{"compound": "orthorhombic Cu₅Ag", "space_group": "Pmmm, #47", "method": "DFT-r2SCAN", "perceptual lightness L*": 86, "CIE a*": 1, "CIELAB yellow-blue coordinate b*": 8, "metric chroma C*ab": 8}
{"compound": "orthorhombic YSn₅", "space_group": "Pmmn, #59", "method": "DFT-r2SCAN", "Fermi-level DOS including spin-orbit effects [per eV per atom]": 0.45}